According to r²SCAN, Ag3AuS2 (#155) has a formation energy per atom of -0.1 eV atom⁻¹.
According to r²SCAN, Al3GaP2Sb2 (#5) has an electron effective mass of 0.43 mₑ.
According to r²SCAN, Ti2VMoN2 (Imm2) has a lowest Γ-point phonon frequency excluding acoustic modes (imaginary reported as negative) of 144.9 1/cm.
At the GAM level, HfCo2B2 (I4/mmm) shows a formation energy per atom of -0.6 eV atom⁻¹.
At the PBEsol level, LiZnP (#216) (biaxial ε∥ = -3%, (111) plane) shows a lowest Γ-point phonon frequency excluding acoustic modes (imaginary reported as negative) of 238.1 1/cm.
At the r²SCAN level, Pb4CdSnSe6 (#164) shows a directionally averaged hole effective mass (harmonic mean) of 0.194 mₑ.
According to DD-PBE0, RbSbTe2 (#166) has a computed Eg of 1.0 eV.
At the r²SCAN level, BiSbS2O2 (#63) shows an atomic volume of 18 Å³ per atom.
At the PET-OMat-S (machine-learned potential) level, InAl3N4 (#38) (-0.8% strain applied along the [100] axis) shows an atomic volume of 12 Å³ per atom.
At the HSE06 level, PtIr2Cu (#123) shows a formation energy per atom of 0.2 eV atom⁻¹.
At the r²SCAN level, MnFe (#123) shows a θD from elastic constants of 651.0 K.
According to DD-RSH-CAM+SOC, MgSi2O5 (#63) (fixed MgTi2O5 cell) has a computed lowest direct band-gap energy E_dir of 6.471 eV.